Compound; Space group; Case; experiment; Functional; Result
CrWFe10; Cm; -; -; DFT-HSE06; density of states within about 0.4 eV of the Fermi level 0.814 states/eV per atom
AgCr4MnSe8; F-43m; -2.4% biaxial strain in the (001) plane; -; DFT-PBEsol; "density of states within about 0.4 eV of the Fermi level 0.272 states/eV per atom; spin polarisation near the Fermi level 84.60 %; largest spin moment on one atom 3.971 μB; energy relative to the unstrained cell 6.456 meV/atom; mean in-plane stress, positive in tension -1.998 GPa"
monoclinic HfSbTe4; P2/m, monoclinic; -; -; r2SCAN+D3(BJ); "density of states within about 0.4 eV of the Fermi level 0.422 states/eV per atom; energy relative to the C2/m order with 67% unlike pairs 2.421 meV/atom"
tetragonal intermetallic Ru4CoPtAl6; P4/mmm, tetragonal; -; -; AM05; density of states within about 0.4 eV of the Fermi level 0.613 states/eV per atom
trigonal Ti3VS4Te4; P3m1, trigonal; -; -; DFT-PBEsol; "density of states within about 0.4 eV of the Fermi level 0.585 states/eV per atom; spin polarisation near the Fermi level 4.27 %; largest spin moment on one atom 0.755 μB"
tetragonal intermetallic Ni12In3Sn; P4/mmm, tetragonal; -; -; vdW-DF2; "density of states within about 0.4 eV of the Fermi level 1.180 states/eV per atom; largest spin moment on one atom 0.000 μB"
monoclinic Cu4MgCaSr2Sb4; C2/m, monoclinic; +0.5% biaxial strain parallel to (001); -; DFT-HSE06; density of states within about 0.4 eV of the Fermi level 0.053 states/eV per atom
monoclinic Pd2SnSeS2; C2/m, monoclinic; -; -; DFT-PBEsol; density of states within about 0.4 eV of the Fermi level 0.455 states/eV per atom
Sc6Co3AsP2; C2; at 5 GPa; -; DFT-r2SCAN; density of states within about 0.4 eV of the Fermi level 0.633 states/eV per atom
BaTiRuO6; P-31m; at 1.5 GPa; -; DFT-r2SCAN; density of states within about 0.4 eV of the Fermi level 0.747 states/eV per atom
trigonal tungsten molybdenum nitride (W5MoN6); P3m1, trigonal; -; -; BEEF-vdW; density of states within about 0.4 eV of the Fermi level 0.699 states/eV per atom
hexagonal lanthanum iron germanide (LaFe3Ge2); P63/mmc, hexagonal; treated as non-magnetic; -; DFT-PBEsol; "density of states within about 0.4 eV of the Fermi level 1.454 states/eV per atom; energy relative to the ferromagnetic start 291.7 meV per Fe atom"
tetragonal intermetallic LiNbIrAl; P4222, tetragonal; -; -; SCAN; density of states within about 0.4 eV of the Fermi level 0.453 states/eV per atom
θ-MnN; I4/mmm; -; MnN (θ, tetragonally distorted rocksalt, I4/mmm): ordered moment = 3.3 μB (for Mn, 298 K, neutron powder diffraction); DFT-PBEsol; "density of states within about 0.4 eV of the Fermi level 0.541 states/eV per atom; largest spin moment on one atom 2.920 μB"
C12H4At4Se2S4; P-1; -; -; r2SCAN+rVV10; density of states within about 0.4 eV of the Fermi level 0.225 states/eV per atom
orthorhombic copper gallium germanide (Cu8GaGe2); Immm, orthorhombic; lattice parameters set to Ni8GaGe2 values; -; DFT-r2SCAN; density of states within about 0.4 eV of the Fermi level 0.248 states/eV per atom